[TASK on r2SCAN+rVV10 geometries] wurtzite AlN(0001) sandwiched between short-circuited Ru(0001) electrodes, 8 cation planes thick, hcp Ru strained to fit the film, abrupt single-domain model, with 1/3 N added for each outermost cation at its top interface, at the top electrode (remark: the same calculation in r2SCAN+rVV10 missed its lab check; includes any change in the interface's bonding): change in electron Schottky barrier height on polarization reversal (P away from minus toward the electrode) = -0.48 eV
[r2SCAN ΔSCF on r2SCAN+rVV10 geometries] hydroxylated (001) surface of monoclinic HfO2 with 7.6 bridging OH groups per nm², surface Hf atom (bonded to 6 O, and to F of the adsorbate; 1.1 Å below the adsorbate-free surface's top heavy atom) beside intact adsorbed HF, coverage 0.95 per nm² (remark: its lab check passed, but had no case like this; at best metastable, as a reacted form is lower; less sure for a transition metal in a compound): Hf 4f7/2 chemical shift referenced to the substrate's own Hf 4f7/2 line = 0.22 eV, initial-state component of the Hf 4f7/2 binding energy shift with respect to the substrate line = -0.03 eV, final-state component of the Hf 4f7/2 CLS (referenced to the substrate line) = 0.25 eV
[r2SCAN-D4/SMD//B3LYP-D4] process H2O2 + W(O)2(OH)(NHW(O)2(OH)) → W(O)2(OH)(NH2) + W(O)2(OH)(OOH) in the aqueous phase, undissociated molecules at 1 mol/L in pure water, no explicit solvent (remark: checked against only a few measurements): reaction free energy at 25 °C = -47.6 kJ mol⁻¹
[RPBE//r2SCAN+rVV10] YF3(010), ligand transfer F* + Si(CH3)4 → CH3* + SiF(CH3)3, which hands CH3 to a top Y atom (originally bonded to 8 F), 1.66 nm² cell (remark: not checked against measurements): adsorption energy E_ads prior to reaction, with negative values for exothermic adsorption = 0.46 eV, overall reaction energy, separated reactants to separated products = 1.38 eV, ΔE_rxn (separated reactants → adsorbed products, before desorption) = 1.70 eV, desorption energy of the volatile product = -0.31 eV
[ωB97M-V/SMD//B3LYP-D4] first intermediate in the aqueous cleavage of the Ge-N bond of GeF3-NHGe(OH)3 (a cluster model of the oxidised surface of a nitride of Ge) by HF, 3 further explicit waters, etchant at 1 mol/L, associative path; at this point: adduct: Wiberg bond index of the Ge–N bond to the leaving group = 0.83, charge of the central Ge in Knizia's intrinsic atomic orbital scheme = 1.85 e, intrinsic atomic orbital (IAO) charge of the departing nitrogen = -1.09 e, Wiberg bond order (WBO) of the new germanium–oxygen bond = 0.44
[G0W0@ωB97X-D3(BJ)//ωB97X-D3(BJ)] gaseous SbOBr2, name: dibromooxoantimony (remark: not checked against measurements): binding energy of occupied level 7 counted down from the HOMO, degenerate levels counted once = 12.1 eV, binding energy of occupied level 8 counted down from the HOMO, degenerate levels counted once = 12.3 eV, binding energy of occupied level 9 counted down from the HOMO, degenerate levels counted once = 12.4 eV, binding energy of occupied level 10 counted down from the HOMO, degenerate levels counted once = 13.3 eV, binding energy of occupied level 11 counted down from the HOMO, degenerate levels counted once = 13.5 eV, binding energy of occupied level 12 counted down from the HOMO, degenerate levels counted once = 13.8 eV
[RPBE//rev-vdW-DF2] reaction Ni(CH2CHCH2)Cp(g) + 16 N2O(g) → Ni(s) + 8 CO2(g) + 5 H2(g) + 16 N2(g) (remark: this method missed its lab check, putting depositions too far uphill): ΔE_rxn (electronic) = -38.57 eV, Gibbs reaction energy at 200 °C, all gases at 1 bar each = -47.97 eV, Gibbs reaction energy at 300 °C, all gases at 1 bar each = -49.61 eV, Gibbs reaction energy at 400 °C, all gases at 1 bar each = -51.30 eV
[PBE0-D3(BJ)//ωB97X-D3(BJ)] gas-phase dissociative ionization e⁻ + PH(NEt2)2 → P(NEt2)2 + H⁺ + 2 e⁻ (remark: not checked against measurements): thermochemical threshold Eth(0 K) = 16.69 eV
[LC-ωPBE-D3(BJ)/SMD//B3LYP-D4] Zr–N bond-breaking step in wet etching of surface-oxidized zirconium nitride by aqueous HF with H3O⁺ (ZrF3-NH2 cluster), 3 further explicit waters, etchant at 1 mol/L, its parts already together, a path on which the metal first binds the new group (remark: this method missed its lab check; includes the metal's uptake of water; the metal may hold too few waters): Gibbs free energy of association of the separated reactants into the reactant complex at 25 °C = -156.1 kJ mol⁻¹, first transition-state free energy with respect to infinitely separated reactants (zirconium–fluorine bond formation and hydrogen transfer, 25 °C) = -138.4 kJ mol⁻¹, G_rel of the intermediate after coordination of a new non-water ligand to the metal and before bond cleavage (25 °C, reference: separated reactants) = -175.4 kJ mol⁻¹, ΔG_TS2 (Zr-N breaking + H transfer, T = 25 °C, relative to the free reactants) = -118.9 kJ mol⁻¹, ΔG(separated reactants → product complex) at 25 °C = -225.0 kJ mol⁻¹
[LDA] a parallel bilayer of H-WTe2 in AbA AbA stacking, sites lettered from the bottom, anions in capitals (remark: not checked against measurements): relative energy with respect to AbA BcB stacking = 85.43 meV per unit cell, interlayer gap Δz between the interfacial atomic planes = 4.206 angstrom
[PBEsol] amorphous InGaZnO4 with 6.9 OH/nm², band of the Al-O stretch of O bonded to Al, Ga and In (mixed with the Ga-O stretch of O bonded to Al, Ga and In; the higher in wavenumber of 2 such; one mode per cell) at the reacting site after the step O-H* + O-AlMe2* → (O)2AlMe* + CH4 (earlier: AlMe3 monomer binds at O-H and loses Me as CH4), 1.2 nm² cell (remark: such values missed their lab check in r2SCAN+rVV10; one small patch, and a learned potential made the glass; another conformer than in r2SCAN+rVV10; the product may have lower forms): ω_harm = 747 cm⁻¹
[HSE06 on r2SCAN geometries] amorphous multicomponent oxide with In, Ga and Zn cations in a mole ratio of 2:1:3, O atom (bonded to 2 Ga and 1 Zn; 3.74 Å from the defect) at an O vacancy with one H 3.7 Å away (charge +1; as H on metal; the missing O was bonded to 3 In and 2 Zn; the metals nearest to the vacant site are Zn at 2.2 Å, In at 2.2 Å, In at 2.3 Å, In at 2.5 Å and Zn at 2.5 Å) (remark: such values missed their lab check; a learned potential made the glass): ¹⁷O C_Q = 5.53 MHz